When InHF2 in P4/mmm is calculated with GGA-PBEsol, the hole mass (harmonic mean over directions) is 0.586 m_e. When PbSi4C5 in R3m, no. 160 (biaxial ε∥ = +1.2%, (0001) plane) is calculated with GGA-PBE (remark: doubtful: the gap is so narrow that the bands may be inverted), the hole mass (harmonic mean over directions) is 0.629 m_e.